Calculations on a C atom (bonded to 3 H and C; C-C 1.52 Å) of intact adsorbed SiH3(NiPr2) on bare AlN(10-10) surface (at a coverage of 1.08/nm²) with r²SCAN ΔSCF on r²SCAN+rVV10 geometries (remark: not checked against measurements; at best metastable, as a reacted form is lower) yield a C 1s core-level shift with respect to C bound to 3 H and another C in gaseous SiH3(NiPr2) of -0.20 eV, an initial-state contribution to the C 1s core-level shift relative to C bonded to 3 H and C in gas-phase SiH3(NiPr2) of 0.99 eV and a C 1s BE shift due to final-state effects (ref. C bound to 3 H and C in SiH3(NiPr2) vapour) of -1.19 eV. Calculations on the dissociation step SiH2SiH2(ad) → 2 SiH2(ad) on the HfSi(210) slab terminated by Si atoms (lattice constants b < c < a) with r²SCAN+rVV10//rev-vdW-DF2 (remark: the same calculation in rev-vdW-DF2 missed its lab check) yield an intrinsic activation energy of the surface step, from the adsorbed reactant of 0.98 eV. With r²SCAN, we obtain for a Ga atom (bonded to 4 O at 1.83 to 1.95 Å) in non-crystalline In-Ga oxide of metal composition In:Ga = 2:1 (quenched structure 7, no defects) (remark: such values missed their lab check; a learned potential made the glass) a C_Q (e²qQ/h) of ⁷¹Ga of 27.4 MHz and a quadrupolar asymmetry of 0.62. With DD-PBE0 on HSE06 geometries, we obtain for Ta substituting for Hf neighboring Y substituting for Hf (Ta_Hf–Y_Hf) in monoclinic HfO2 (charge +1, spin 1/2, about C1 symmetry, nucleus: Ta with 7 O at 1.90 to 2.20 Å, part of the defect, 3.71 Å from the atom with the most spin) (remark: transition-metal guests' couplings missed their lab check; the PAW potential made test molecules' isotropic parts too large; the isotropic part lacks core polarization) a Fermi contact term of the ¹⁸¹Ta hyperfine coupling of -2.21 MHz. With HSE, we obtain for H in an interstitial position (H_i) in GaP (spin magnetic moments of 1 and 0 μB in charge states 0 and -1, respectively, metastable in charge state 0) (remark: one charge is never the lowest (negative U); such values missed their lab check) a 0 K emission peak width (FWHM) for capture of a CBM electron by the 0 charge state of 0.14 eV and a photoluminescence linewidth at 0 K for recombination of a valence-band hole with the defect in charge state -1 of 0.16 eV. With r²SCAN, we obtain for O_i near the a-ZrO2/a-Al2O3 interface (located 1.2 Å from interface 2 within a-Al2O3, at q = 0 bonded to 1 Al + 1 O + 1 Zr, at q = -2 bonded to 2 Al + 1 Zr) (remark: one site in one model; a metastable level in HSE06; the defect moves or rebonds away from this site; not converged with the cell's size; its depth differs with its charge; the same calculation in HSE06 missed its lab check) a thermodynamic transition level ε(-1/-2) relative to the valence band maximum of amorphous ZrO2 of 1.09 eV. With ωB97M(2) with measured sublimation enthalpies and rev-vdW-DF2's formation energy of the solid, we obtain for the reaction ScCp3(g) + 5/4 SiH3Cl(g) → ScSi(s) + 3 CpH(g) + 1/4 SiHCl3(g) + 1/2 HCl(g) (remark: the same calculation in ωB97M-V missed its lab check) a ΔH_298K for the reaction of 1.94 eV. With HSE06 ΔSCF on r²SCAN+rVV10 geometries, we obtain for an O atom (in C9H17N2O3Ti; bonded to O and C; accepting an H bond from O) of the adsorbed product of the step O-Ti(C5H5)(NMe2)2* + O3 → O-Ti(NMe2)2(C5H5O3)* (earlier: TiCp(NMe2)3 binds at O-H and loses NMe2 as HNMe2) on SiO2(101) (α-cristobalite, single SiOH: 4.9 nm⁻²) (at a coverage of 0.61/nm²) (remark: its lab check passed, but had no case like this; the product may have lower forms; less sure, as electrons probably drifted into a level that the hole pulls down) an O 1s binding energy (referenced to the vacuum level of the adsorbate-free surface, calibrated to one measured line) of 539.73 eV and a XPS chemical shift of O 1s from the substrate component of 1.78 eV. With ωB97M-V with measured sublimation enthalpies, we obtain for the reaction Ru(PhEt)(chd)(g) → Ru(s) + PhEt(g) + chd(g) (PhEt: ethylbenzene, chd: 1,3-cyclohexadiene) (remark: this method missed its lab check) a ΔH_298K for the reaction of -1.12 eV. Calculations on an O atom (bonded to 3 In and 1 Zn at 2.05 to 2.18 Å) in amorphous In-Zn oxide (In:Zn = 1:2) (defect-free, quenched sample 5) with HSE06 on r²SCAN geometries (remark: such values missed their lab check; a learned potential made the glass) yield a ¹⁷O quadrupole coupling constant (C_Q) of 2.91 MHz. Calculations on the reaction HfCl4(g) + 4 SiH2Cl2(g) → HfSi2(s) + 2 SiCl2(g) + 8 HCl(g) with rev-vdW-DF2 (remark: this method missed its lab check, putting depositions too far uphill) yield a ΔE_el for the reaction of 9.39 eV, a Gibbs free energy change at 200 °C for gaseous reactants and products each at 1 bar of 6.11 eV, a Gibbs free energy change at 300 °C for gaseous reactants and products each at 1 bar of 5.47 eV and a Gibbs free energy change at 400 °C for gaseous reactants and products each at 1 bar of 4.83 eV. Calculations on isolated In(ads) at step B (triangular microfacet) of Hf(0001) with transition-state theory on r²SCAN+rVV10 with PBEsol's prefactor (remark: this method missed its lab check on barriers; the slab's magnetism may be an artefact) yield a hop frequency per pathway for crossing the descending step at 25 °C of 0.039 s⁻¹, a hop frequency per pathway for crossing the descending step at 100 °C of 21 s⁻¹, a hop frequency per pathway for crossing the descending step at 250 °C of 28000 s⁻¹ and a hop frequency per pathway for crossing the descending step at 400 °C of 1.5e+06 s⁻¹. With RPBE//rev-vdW-DF2, we obtain for the conversion of adsorbed Ir(CH2CHCH2)3 and adsorbed oxygen into adsorbed Ir(CH2CHCH2)2(CH2CHCH) and adsorbed OH on Ir(100) (remark: a lower path, on which other bonds change too, may exist) an activation energy relative to the separately adsorbed reactants of 0.49 eV. Calculations on the band of the Al-O stretch of O bonded to two Al and Hf (mixed with the Al-O stretch of O bonded to three Al and Hf; one mode per cell) at the reacting site before the step HfCl3* → HfCl2* + Cl* (earlier: HfCl4 dissociates at its bond to Cl) on clean alpha-Al2O3 (0001) (computational cell 1.4 nm² in area) with r²SCAN+rVV10 (remark: such values missed their lab check in r2SCAN+rVV10; other bonds also changed, which the equation doesn't show; less sure, as it couples to atoms that were held) yield a wave number (harmonic) of 740 cm^-1. With r²SCAN+rVV10, we obtain for the etch step (*Ge)GeBr3 + F(g) → *Ge• + GeBr3F(g) (F• breaking the last Ge-Ge back bond; once the site has reacted with 2 Br2) on Ge(100)-(2×1) passivated with one Br per dimer atom (two per dimer) (periodic surface cell, 1.28 nm² in area) (remark: includes the strain of a crowded layer; other bonds change too) a ΔE_ZPE for the reaction, from isolated reactants to isolated products of 0.04 eV. Calculations on an O atom (bonded to 2 In and 2 Zn; 2.01 Å from the defect) at an O vacancy holding two H (charge +2; as one H on metal and a hydroxyl; the missing O was bonded to 3 In and 1 Zn; nearest metals Zn at 1.7 Å, In at 2.0 Å, In at 2.6 Å, In at 3.0 Å and In at 3.6 Å) in non-crystalline In-Zn oxide of metal composition In:Zn = 1:3 with r²SCAN (remark: not checked against measurements; a learned potential made the glass; without the cell's charged background, about 0.2 eV higher per unit of positive charge; with the core hole its sign may differ) yield an initial-state O 1s core-level shift (CLS) from the mean O binding energy in the defect-free film of 0.36 eV and an O 1s binding energy shift in the initial-state approximation, relative to the same atom without the defect of 0.60 eV. Calculations on a bilayer of GaSe-type GaInSe2 (Se-Ga-In-Se from the bottom) on SnSe2 in AbC BccB stacking (stacking sequence read from the bottom up, capital letters denote anions, lattice-matched by strain) with optB86b-vdW (remark: not checked against measurements) yield a valence band edge referenced to the upper vacuum level of -6.068 eV and a vacuum-aligned CBM (top-side vacuum reference) of -5.590 eV. Calculations on an H atom (of a hydroxyl; nearest O at 0.979 and 1.76 Å; its O has Zn at 1.98 Å (which has 4 O), Zn at 2.15 Å (4 O), In at 2.16 Å (5 O)) at interstitial H (charge -1; as a hydroxyl; nearest metals Zn at 2.3 Å, Zn at 2.4 Å, Zn at 2.5 Å, In at 2.9 Å and Zn at 2.9 Å) in amorphous phase of In-Ga-Zn-O with 5:1:6 cation stoichiometry with r²SCAN (remark: such values missed their lab check, which had only other elements; a learned potential made the glass; it may ionize in a larger cell; metals trap two of the electrons, and in HSE06 such forms are almost never as stable as charge +1; includes a lasting rearrangement of the glass) yield a nuclear quadrupole coupling constant C_Q of ²H of 0.251 MHz and a quadrupolar asymmetry of 0.03. Calculations on an intermediate of the gas-phase ligand exchange Sc(N(CH3)2)3 + AlCl3 → Sc(N(CH3)2)2Cl + Al(N(CH3)2)Cl2 (S = 0, new bonds formed and old bonds not yet broken) with ωB97X-D3(BJ) yield an entropy difference ΔS vs. free reactants (298 K, 1 bar) of -184.4 J/(mol K) and a Hirshfeld charge of the first reactant fragment of 0.14 e. With rev-vdW-DF2, we obtain for the decomposition of surface-bound BHF2 to surface-bound BHF and fluorine adatom on Rh(100) (remark: this method missed its lab check; the path may rise further; only an estimate, as no saddle converged; further bonds break past the saddle; the top lies below the separated reactants or products) an intrinsic activation energy of the surface step, from the adsorbed reactant of 0.01 eV and a saddle-point energy with respect to the gaseous reactant of -0.09 eV. With rev-vdW-DF2, we obtain for atomic Ir adsorbed on Al/Ir-terminated IrAl(110) precovered with 3.9 I per nm² (slab area 1.02 × 10⁻¹⁴ cm² per cell) a net Bader charge of the adsorbate of -1.03 e, a change in surface work function after adsorption of 0.04 eV and a largest harmonic frequency of the adsorbed species of 136 cm^-1. With HSE, we obtain for Al-doped wurtzite ZnO with Al on 4.17% of cation sites and charge-compensating vacancies on 2.08% of cation sites (relaxed lattice parameters and positions (zero stress), one Zn45Al2O48 SQS, no configurational averaging) (remark: this method missed its lab check) a calculated band gap E_g (counting any defect levels) of 2.24 eV. Calculations on an ordered monolayer of the aminosilane C10H17NSi (O-H* + R-SiMe2(NMe2) → O-SiMe2R* + HNMe2, R = phenyl) on 4H-SiC(0001), with one OH on each top Si atom (3.05 molecules per nm², 2 per cell) with r²SCAN+rVV10 on rev-vdW-DF2 geometries (remark: this kind of calculation missed its lab check; on the hexagonally stacked one of this polytype's two terraces; such changes were mostly too negative; the uncoated slab has two close forms, which differ in work function) yield a change in work function after coating, taken as the vacuum-level step with band bending neglected of -0.33 eV. With HSE, we obtain for Ti on Zr's site next to a vacancy of O in monoclinic ZrO2 (space group P21/c) (charge -1, spin 1/2, on the O site with 3 Zr at a mean 2.09 Å, about C1 symmetry, nucleus: O with 3 Zr at 2.12 to 2.26 Å and 1 Ti at 2.18 Å, 2.18 Å from the atom with the most spin) (remark: the sign means little, as η is near 1) a ¹⁷O quadrupole coupling constant of 0.77 MHz and a η_EFG of 0.97. Calculations on the reaction SiF(CH3)2* → SiFCH3* + CH3* on Pt(111) with harmonic transition-state theory on rev-vdW-DF2 (remark: this method missed its lab check on barriers) yield a log10 k_fwd (s⁻¹) at 200 °C of 7.9, a log10 k_fwd (s⁻¹) at 300 °C of 8.6, a log10 k_fwd (s⁻¹) at 400 °C of 9.1 and a log10(k_rev/s⁻¹) at 300 °C, per site at unit coverages of 3.3. Calculations on Si3Ge (P-4m2) with Tl on 6.25% of the Ge sites (7.5×10²⁰ cm⁻³) (ordered alloy, periodic array of neutral dopants, at the undoped r2SCAN lattice, no spin-orbit coupling) with TASK on r²SCAN geometries (remark: the same calculation in HSE06 missed its lab check) yield a calculated doping-induced band gap change between the host-like band edges of -0.172 eV. With HSE, we obtain for V_O near the interface of m-ZrO2 (001) over amorphous SiO2 (0.6 Å deep in the a-SiO2 layer measured from interface 2, bonded to 1 Si and 1 Zr) (remark: one site in one model; this method missed its lab check) a trap level E_t(0/-1) above E_V of monoclinic ZrO2 of 4.94 eV, an ε(0/-1) below the conduction band minimum of monoclinic ZrO2 of 0.26 eV, a thermodynamic transition level ε(0/-1) relative to the valence band maximum of amorphous SiO2 of 5.57 eV and a depth of the (0/-1) defect level below the conduction band edge of amorphous SiO2 of 1.90 eV. With HSE, we obtain for interstitial O near the interface of amorphous HfO2 on amorphous Al2O3 (5.5 Å into the amorphous Al2O3 from interface 1, bonded to 1 Al + 1 O at charge +1, bonded to 3 Al at charge -2) (remark: one site in one model; this method missed its lab check; includes rebonding) a vertical charge transition level above the VBM of amorphous HfO2 (charge +1 → 0) of 3.35 eV, an E_rel (q: +1 → 0, after the vertical transition) of 2.29 eV and a 1D configuration coordinate offset ΔQ, charge states +1/0 of 5.6 amu^½ Å. With RPBE, we obtain for Li at the fcc Cu Σ5 (310)[001] symmetric tilt GB (one solute per 0.81 nm² of boundary area) (remark: only its sign in r2SCAN was checked against measurements) a Rice-Wang change in work of separation per solute atom, solute left in its as-cleaved position (negative if embrittling) of -0.04 eV. With ωB97X-D3(BJ), we obtain for the reactant complex of the gas-phase protolysis MoCp2Cl2 + N2H4 → Mo(NH2NH)CpCl2 + CpH (multiplicity = 1) an entropy difference ΔS vs. free reactants (298 K, 1 bar) of -157.0 J/(mol K) and a Hirshfeld charge of the first reactant fragment of -0.01 e. With HSE06 ΔSCF on r²SCAN geometries, we obtain for a Zn atom (neighbours O at 1.95, 2.01 and 2.08 Å; H at 1.63 Å; nearest metal Zn at 2.64 Å; 1.63 Å from the defect) at an O vacancy holding one H (charge +1; as H on metal; the missing O was bonded to 1 Ga and 3 Zn; nearest metals Zn at 1.9 Å, Zn at 1.9 Å, Ga at 2.4 Å, Zn at 3.0 Å and Ga at 3.4 Å) in amorphous phase of In-Ga-Zn-O with 1:3:2 cation stoichiometry (remark: not checked against measurements; a learned potential made the glass; without the cell's charged background, about 0.2 eV higher per unit of positive charge) a XPS chemical shift ΔE_b of the Zn 2p level relative to its mean in the defect-free film of 0.56 eV. Calculations on Mn_6 on clean MgO(100) (lowest-energy 3D or upright configuration) with r²SCAN+rVV10 yield a shortest Mn-Mn internuclear distance in the cluster of 2.53 angstrom, a shortest distance to a surface O atom of 2.02 angstrom, a Bader charge transfer from the cluster to the support (positive when the cluster loses electrons) of -0.14 e, a sum of the Hirshfeld spin moments of the cluster atoms of 0.6 μ_B and an adhesion energy of the cluster to the support, without cluster relaxation energy (positive = attractive) of 3.99 eV.